Calculated properties

formula; symmetry; case; functional; remark; result; experiment
tetragonal Pt3Cu4; I4/mmm, tetragonal; -; PET-OMat-S (machine-learned potential); -; volume 13 Å³/atom; -
keatite (SiO2); P43212; F substituting for O (site 1 of 3), 1 in 24; DFT-PBEsol; -; substitution energy 2.6 eV; -
orthorhombic HfVO4; Pmmm, orthorhombic; -; DFT-PBEsol; without LO-TO splitting; highest zone-center phonon frequency 863 cm-1; -
triclinic TaMo3Se4Te4; P1, triclinic; neutral Te on the Se site (TeSe) (site 2 of 4), 24-atom cell; rVV10; doubtful: it relaxed to a cell whose proportions differ from the given one's by over 8%; density of states within about 0.4 eV of the Fermi level 0.341 states/eV per atom; -
hexagonal Fr3OI; P63/mmc, hexagonal; -; PET-MAD-S 1.6 (machine-learned potential); -; "shear modulus (Hill average) 2.92 GPa; Young's modulus (Hill average) 7.88 GPa; elastic constant C11 14.29 GPa; elastic constant C12 6.76 GPa; elastic constant C13 1.04 GPa; elastic constant C33 32.98 GPa"; -
monoclinic Ba2Ca3Ag2(110) surface; C2/m, monoclinic; 12.6 Å film; HSE03; -; theoretical band gap 0.0 eV; -
trigonal NbW3Se6Te2; P3m1, trigonal; As on the Te site (AsTe) (site 1 of 2), 1 in 6; rev-vdW-DF2; doubtful: it includes the strain energy of another functional's geometry; substitution energy 0.4 eV; -
Zn2OS; I-42d; Se substituting for O, 1 in 10; DFT-HSE06; -; "theoretical widest gap near the Fermi level 2.346 eV; theoretical gap between filled and empty levels 2.346 eV"; ZnO0.5S0.5 (alloy): band gap = 2.6 eV (films by pulsed laser deposition and ALD)